DFT results

1. α-quartz SiO2 (P3221), Zr on Si's site next to interstitial O, charge +2, spin 1, about C1 symmetry: HSE net spin on all the O atoms 1.98 electrons, net spin on all the Si atoms 0.02 electrons, net spin on all the Zr atoms 0.00 electrons